DFT results

transition-state theory on optB88-vdW//r²SCAN+rVV10 (no better than guessing on published processes) predicts that the initial uptake of tetrakis(ethylmethylamido)hafnium with no inhibitor on bare TiN(100) versus amorphous SiO2 with 4.1 OH per nm² (precursor at 10 Pa) (remark: r2SCAN+rVV10 missed its lab check on sticking probabilities; first steps on ideal surfaces, not a film's selectivity; one patch of a glass that a learned potential made; the slab has a lower form; this approach missed its lab check on selectivity; uptake on SiO2 may be too high; uptake on TiN(100) may be too high) has a log10 of the uptake rate ratio, TiN(100) versus SiO2, 150 °C of 0.0, a log10 of the uptake rate ratio, TiN(100) versus SiO2, 250 °C of 0.0 and a log10 of the uptake rate ratio, TiN(100) versus SiO2, 350 °C of -0.1.